First-principles data

Crystal, Symmetry, Theory, Result
ZrTaCo2Ir2Zn2, P-4m2, r2SCAN, mean atoms-in-molecules (AIM) charge on Zr 1.65 e; mean atoms-in-molecules (AIM) charge on Ta 1.46 e; mean atoms-in-molecules (AIM) charge on Co -0.22 e; mean atoms-in-molecules (AIM) charge on Ir -1.61 e; mean atoms-in-molecules (AIM) charge on Zn 0.28 e
LaGa2Ge, P4/mmm, r2SCAN, ε_1 at 633 nm -17; imaginary part of the relative permittivity at 633 nm 28
PtCuZn, Imm2, r2SCAN, unsigned quadrupole coupling constant (QCC) of Zn 9.19 MHz; position of the highest-frequency peak in the zinc NQR spectrum 2.76 MHz
K2ZnI2Br2, Ama2, r2SCAN+rVV10, n(K 3p) per atom summed over filled states 6.0; occupied K 3p band centre relative to the VBM -12.35 eV; n(Zn 3d) per atom summed over filled states 10; occupied Zn 3d band centre relative to the VBM -5.54 eV; n(I 5p) per atom summed over filled states 5.6; occupied I 5p band centre relative to the VBM -0.80 eV